First-principles data

Ga7AlN6P2 in P3m1, neutral P vacancy (next to 4 Ga), 48-atom cell
functional: HISS
D(E) averaged from about 0.4 eV below to about 0.4 eV above EF: 0.077 states/eV per atom

Au3Ag2 in I4/mmm, No. 139
functional: hybrid DFT (HSE06)
remark: doubtful
D(E) averaged from about 0.2 eV below to about 0.2 eV above EF: 0.197 states/eV per atom

MoFe4 in P-1, No. 2
functional: EAM (force field)
isotropic shear modulus μ (Hill approximation): 83.23 GPa
Hill-averaged Young's modulus: 217.0 GPa
C11: 290.0 GPa
C12: 108.9 GPa
C13: 150.3 GPa
C33: 259.9 GPa

Mg4Ag2InGaS8 in Amm2, No. 38
functional: evGW0@r2SCAN
computed energy gap: 3.47 eV